The reaction [C5H9O2]* + Ru(tmm)(CO)3 → [C5H9O2]Ru(tmm)(CO)2* + CO (Ru(tmm)(CO)3 = tricarbonyl(trimethylenemethane)ruthenium) at a full inhibitor layer of pivalic acid (bound by tBuCOOH → C5H9O2* + ½ H2; 3.8 per nm²), less one molecule per cell, on clean Ru(0001) (supercell area of 1.57 nm²) was studied in optB88-vdW//r2SCAN+rVV10 (remark: not checked against measurements; the separated products may be too high), where its reaction energy (from the separated reactants to the separated products) equals 0.93 eV.